{"formula": "HfSn3S8", "sg": "R-3m, rhombohedral", "xc": "GGA-PBE", "cell volume per atom [A^3/atom]": 24}